[HSE06-D3(BJ)//r2SCAN+rVV10 with a ωB97M-V cluster correction] β-Si3N4(0001) with 6.0 × 10^14 cm⁻² NH2 and 6.0 × 10^14 cm⁻² NH, etch step (*N)2(*NH)SiF + CHF3(g) → (*N)2SiF2 + *NH(CHF2) (CHF3 breaking the Si-N back bond (to *NH)), A = 1.50 nm² per surface cell (remark: not checked against measurements): adsorption energy before reaction (negative if bound) = -0.33 eV, energy of the product relative to the separated reactants = 2.82 eV
[r2SCAN+rVV10] Si(110), with one H on each top Si atom, etch step (*Si)(*SiH)2SiH + H2O(g) → (*Si)(*SiH)2Si(OH) + H2(g) (H2O replacing H), 1.25 nm² cell (remark: not checked against measurements): reactant adsorption energy (negative if bound) = -0.14 eV, relative energy of the separated products (separated reactants = 0) = -0.62 eV, reaction energy ΔEr (free reactants to adsorbed products, desorption excluded) = -0.66 eV, desorption energy of the gas-phase product = 0.04 eV
[HSE06-D3(BJ)//r2SCAN+rVV10] 2×2 adatom structure of clean Ge(111), reaction Ge2H6(g) → GeH3* + GeH3* (dissociative adsorption; GeH3 goes to the Ge adatom and GeH3 to the Ge rest atom) at an adatom and the nearest rest atom (bare Ge and bare Ge), lateral cell area of 1.66 nm² (remark: not checked against measurements): adsorption energy before reaction (negative if bound) = -0.59 eV, E(product) − E(separated reactants) = -1.60 eV
[rev-vdW-DF2//r2SCAN+rVV10] Mo(110), with half a layer of O in threefold hollows (2×1), etch step HCl(g) → Cl (on 3 Mo) + H (on 1 O) (HCl splitting its H-Cl bond, starting over Mo and O), A = 1.12 nm² per surface cell (remark: not checked against measurements): adsorption energy before reaction (negative if bound) = -0.34 eV, energy of the product relative to the separated reactants = -1.31 eV
[rev-vdW-DF2//r2SCAN+rVV10] 4H-SiC(000-1) with bilayer-height steps and H termination away from the reaction site, reaction B(CH3)3(g) → B(CH3)2* + CH3* (dissociative adsorption; B(CH3)2 goes to the C atom and CH3 to the Si atom) at an atom of a step's edge and a top atom bonded to it (bare Si and bare C), lateral cell area of 2.62 nm² (remark: not checked against measurements): adsorption energy before reaction (negative if bound) = -0.97 eV, E(product) − E(separated reactants) = -2.71 eV
[HSE06-D3(BJ)//r2SCAN+rVV10] bare bixbyite In2O3(111), etch step CH3Cl(g) → CH3 (on 1 O) + Cl (on 2 In) (CH3Cl breaking its C-Cl bond), 1.78 nm² cell (remark: not checked against measurements): reactant adsorption energy (negative if bound) = -0.80 eV, energy change on forming the product from the separated reactants = -1.94 eV
[RPBE//r2SCAN+rVV10] bare m-HfO2(001) surface, etch step Cl2(g) → Cl (on 1 Hf and 1 O) + Cl (on 2 Hf) (Cl2 breaking its Cl-Cl bond), A = 1.06 nm² per surface cell (remark: not checked against measurements; the surface is metastable, as it has a lower form): adsorption energy before reaction (negative if bound) = -0.11 eV, energy of the product relative to the separated reactants = -0.59 eV
[ωB97M-V//r2SCAN+rVV10] a-SiO2 with 4.1 OH/nm², etch step (*O)SiF3 + H2O(g) → *OH + SiF3(OH)(g) (H2O breaking the last Si-O back bond; once the site has reacted with 2 HF), 1.45 nm² cell, Si site starting with 1.57, 1.57 and 1.57 Å bonds to F and one 1.59 Å bond to O (remark: not checked against measurements; one patch of a glass that a learned potential made; one site of one small amorphous model; the surface is metastable, as it has a lower form): adsorption energy before reaction (negative if bound) = -0.80 eV, ΔEr from isolated reactants to desorbed products = 0.30 eV, reaction energy ΔE = E(separated products) − E(separated reactants), best site found = 0.23 eV, energy of the adsorbed products relative to the separated reactants, before desorption = -0.32 eV, E_des of the gaseous product = 0.62 eV
[ωB97M-V//r2SCAN+rVV10] bare (010) face of alpha-phase MoO3, ligand transfer O* + SO2Cl2 → O-SO2Cl* + Cl*, which hands Cl to a top Mo atom (originally bonded to 6 O), A = 1.29 nm² per surface cell (remark: not checked against measurements; the slab may be too thin): adsorption energy before reaction (negative if bound) = -0.41 eV, energy of the product relative to the separated reactants = 0.58 eV
[rev-vdW-DF2//r2SCAN+rVV10] Si0.5Ge0.5(100)-(2×1) with one H per dimer atom, etch step (*Ge)2(*GeH)SiF + HF(g) → (*Ge)2SiF2 + *GeH2 (HF breaking the Si-Ge dimer bond), bonded neighbors of one Si in the initial state: F (1.61 Å), Ge (2.38 Å), Ge (2.39 Å), Ge (2.45 Å), lateral cell area 1.22 nm² (remark: not checked against measurements; one random arrangement of the alloy): adsorption energy before reaction (negative if bound) = -0.27 eV, energy of the product relative to the separated reactants = -1.29 eV
[RPBE//r2SCAN+rVV10] clean GaN(000-1)-2×2 with Ga adatoms, reaction CH4(g) → CH3* + H* (dissociative adsorption; CH3 goes to the Ga adatom and H to the N rest atom) at an adatom and the nearest rest atom (bare Ga and bare N), 1.05 nm² cell (remark: not checked against measurements): adsorption energy before reaction (negative if bound) = 0.09 eV, E(product) − E(separated reactants) = -2.11 eV
[rev-vdW-DF2//r2SCAN+rVV10] bare CoSi2(111), ending in a Si-Co-Si trilayer, etch step HF(g) → F (on 1 Si) + H (on 1 Co and 1 Si) (HF breaking its H-F bond), 1.10 nm² cell (remark: not checked against measurements): adsorption energy before reaction (negative if bound) = -0.22 eV, energy of the product relative to the separated reactants = -1.56 eV
[RPBE//r2SCAN+rVV10] hydroxylated monoclinic ZrO2(-111) surface with a bridging OH density of 4.5 nm⁻², reaction O-H* + ZrCp(NMe2)3 → O-Zr(NMe2)3* + CpH (first ligand exchange), lateral cell area of 1.33 nm² (remark: not checked against measurements; a more strongly bound state lies off this path): adsorption energy before reaction (negative if bound) = 1.26 eV
[RPBE//r2SCAN+rVV10] hydroxylated α-Al2O3(0001), with 15.3 bridging OH per nm², reaction O-H* + SiPh(OMe)3 → O-SiPh(OMe)2* + MeOH (first ligand exchange), 1.37 nm² cell (remark: not checked against measurements): adsorption energy before reaction (negative if bound) = 0.45 eV, reaction energy after desorption of the gaseous product, relative to the separated reactants = 0.74 eV, E_rxn at the most stable site found (separated products vs. separated reactants) = 0.61 eV, E(adsorbed products) − E(separated reactants), before desorption = 0.56 eV, product desorption energy = 0.17 eV
[rev-vdW-DF2//r2SCAN+rVV10] bare WC(0001), ending in W, etch step HF(g) → F (on 1 W) + H (on 3 W) (HF breaking its H-F bond), A = 0.88 nm² per surface cell (remark: not checked against measurements): adsorption energy before reaction (negative if bound) = -0.36 eV, energy of the product relative to the separated reactants = -1.90 eV
[RPBE//r2SCAN+rVV10] Cl-covered Si(001)-2×1, with one P atom just under the site, reaction SiH4(g) + Cl* → H* + SiH3Cl(g) (exchange with a surface group; the two bonds swap partners) at a surface Si atom, 2.36 nm² cell (remark: not checked against measurements): adsorption energy before reaction (negative if bound) = 0.08 eV, reaction energy after desorption of the gaseous product, relative to the separated reactants = -0.20 eV, E(adsorbed products) − E(separated reactants), before desorption = 0.95 eV